Computed values

With PBEsol, we obtain for an Y8IrZn2(110) slab [C2/m] (4.8 Å thin film) an E_surf of 1.05 J m-2.

Calculations on Ba4Sn2Bi5 [P2/m] with PET-OMat-S (machine-learned potential) yield a mean atomic volume of 39.1 Å³ per atom.

Calculations on HfWO4 [I4_1md] with PBEsol yield a wavenumber of the lowest-lying optical phonon at the Brillouin zone centre (negative if imaginary) of 70.02 cm⁻¹.

Calculations on an Y2SiSe(10-10) slab [R-3m] (3.5 Å thin film) with PBEsol yield an E_surf of 1.41 J m-2.

Calculations on an indium dopant on a thallium site in LiTlSe2 [I-42d] (1 out of 8) with sX-LDA yield a calculated widest DOS gap near the Fermi level E_F of 1.401 eV and a calculated E_LUMO − E_HOMO of 1.401 eV.

Calculations on a neutral iron-site vacancy (14-fold site) in ZrFe3Ge2 [P6_3/mmc] (36 atoms per supercell, pure elements as reference) with MACE-MPA-0 (machine-learned potential) yield a defect formation energy of 1.22 eV.

With PBEsol, we obtain for a SrCu3(10-10) slab [P6_3/mmc] (10.8 Å thin film) an E_surf of 1.33 J m-2.

With HSE12s, we obtain for an AlSiP3(001) slab [Pnma] (9.1 Å thin film) an ionization potential (IP) of 5.55 eV.

Calculations on a neutral native oxygen interstitial in Mg2FeO4 [Fddd] (28 atoms/cell) with AM05+U yield an electronic DOS in a window of about ±0.4 eV centered on the Fermi energy of 0.376 states/eV per atom, a spin polarisation of the electronic states near the Fermi level of 95.35 %, a net spin magnetic moment per cell of 16 Bohr magnetons and a highest spin moment of any atom of 4.020 Bohr magnetons.

Calculations on the (11-20) surface of YScCSe [R3m] (7.1 Å film) with EV93 yield a calculated minimum vertical band gap of 1.170 eV.

With r2SCAN, we obtain for Cu substituting for Zn in SrAu2ZnSn [I-4m2] (1 in 5) an electronic DOS in a window of about ±0.4 eV centered on the Fermi energy of 0.420 states/eV per atom.

Calculations on a Ni3Sb(100) slab [I4/mmm] (9.2 Å thin film) with r2SCAN yield an electronic DOS in a window of about ±0.2 eV centered on the Fermi energy of 1.143 states/eV per atom.